DFT results

When Pb2SeS in R-3m (temperature: 600, bands: hse06, doping: 20) is calculated with Boltzmann transport at a constant relaxation time (r²SCAN's bands fitted to HSE06's, with spin-orbit coupling), the constant-relaxation-time thermoelectric power for 10²⁰ holes/cm³ at 600 K is 114 uV/K, the transport effective mass of holes for p = 10²⁰ cm⁻³ at 600 K is 0.20 m0, the complexity factor (p-type, 10²⁰ carriers/cm³, 600 K) is 3.5, the peak thermoelectric power factor (PF) for holes at 600 K with a constant relaxation time of 10 fs is 21.5 μW/(cm K²), the maximum p-type power factor along the best axis at 600 K (τ = 10 fs) is 21.6 μW/(cm K²) and the p-type power factor anisotropy at 600 K (best-axis peak over worst-axis value at the same doping) is 1.0.
We ran Boltzmann transport at a constant relaxation time (r²SCAN's bands fitted to HSE06's, with spin-orbit coupling) on CdAlSbTe in R3m (temperature: 600, bands: hse06, doping: 20) and found that its constant-relaxation-time thermoelectric power for 10²⁰ holes/cm³ at 600 K is 161 uV/K, its transport effective mass of holes for p = 10²⁰ cm⁻³ at 600 K is 0.53 m0, its complexity factor (p-type, 10²⁰ carriers/cm³, 600 K) is 1.6, its peak thermoelectric power factor (PF) for holes at 600 K with a constant relaxation time of 10 fs is 15.6 μW/(cm K²), its maximum p-type power factor along the best axis at 600 K (τ = 10 fs) is 16.6 μW/(cm K²) and its p-type power factor anisotropy at 600 K (best-axis peak over worst-axis value at the same doping) is 1.2.